Calculated properties

1. Hf₂Y₂O₅Se₂(001) [I4/mmm, no. 139]: r²SCAN+rVV10 semilocal ionization energy 6.28 eV, semilocal electron affinity χ = E_vac − E_C 3.70 eV
2. Sc2Si2O7 [P21/c], (010) surface: r2SCAN semilocal ionization energy 8.04 eV, semilocal electron affinity χ = E_vac − E_C 2.82 eV